Calculated properties

Crystal, Symmetry, Method, Remark, E_f [eV per atom], measured
tetragonal HgCu4, I4/m, SCAN+rVV10, doubtful: it includes the strain energy of another functional's geometry, 0.08, -
rhombohedral Sc2InSb, R-3m, HSE06 hybrid DFT, -, -0.65, -
Ba2SiO4, I4/mmm, r2SCAN meta-GGA, -, -2.90, Ba2SiO4 (Pnma): formation enthalpy = -549.03 kcal/mol (298 K)
orthorhombic Ga5P3Se3, Pmm2, HSE06 hybrid DFT, -, -0.60, -
rhombohedral HfCdNAs, R-3m, TM, doubtful: it includes the strain energy of another functional's geometry, -0.77, -
monoclinic ZnGe, Cm, optB88-vdW, doubtful: it includes the strain energy of another functional's geometry, 0.22, -
Ga2Al3As5, R3m, PET-OMat-S+D3(BJ) (machine-learned potential), -, -0.36, -
BaB2GeO6, R-3, DFT-LDA, doubtful: it includes the strain energy of another functional's geometry, -2.69, -
monoclinic Ga3AlAsSb2P, Pm, AM05, -, -0.23, -
CuAu2PdIn, P3m1, rev-vdW-DF2, doubtful: it includes the strain energy of another functional's geometry, -0.03, -
In5GaAs3Sb3, P3m1, HSE06 hybrid DFT, doubtful: it includes the strain energy of another functional's geometry, -0.26, -
Cd5SSe2Te2, R3m, AM05, doubtful: it includes the strain energy of another functional's geometry, -0.35, -
tetragonal CuAl3As2Se2, P-4m2, r2SCAN meta-GGA, -, -0.68, -
LuAl3O6, R3, r2SCAN meta-GGA, -, -3.37, -
trigonal Pb3Hf2SnO9, P3m1, DFT (PBEsol), -, -2.21, -
Ba8CuAu3, C2/m, PET-MAD-S 1.6 (machine-learned potential), -, -0.42, -